DFT results

formula  space group  system  functional  remark  work function φ [eV]
(100)-oriented V-phase Sc₂AlSi₂ surface  -  thickness t = 13.1 Å  BLYP  -  2.84
(11-20)-oriented hexagonal Zr₄RuAlC₂ surface  P-6m2, No. 187  thickness t = 8.1 Å  MS1  -  3.00
(001)-oriented orthorhombic Pt₃Si surface  -  thickness t = 5.5 Å  GGA-PBEsol  -  5.26
NpNi2Ge2  I4/mmm  (100) surface, 4.0 Å film  SOGGA  not the ground state  4.23
Ba₃In₂Bi₄  -  (010) surface slab, approximately 7 Å thick, indexed in the ordered unit cell, with Tl on the outermost In sites  WC  -  3.38
(110)-oriented tetragonal TaPt₂ surface  I4/mmm, No. 139  thickness t = 7.2 Å  AM05  -  4.59
(001)-oriented tetragonal FeAlGe surface  P4/nmm, No. 129  thickness t = 5.5 Å  GGA-PBEsol  -  4.16
CaGaAl₂  -  (001) surface slab, roughly 11 angstroms thick, using the ordered phase's crystallographic axes  r²SCAN  -  3.79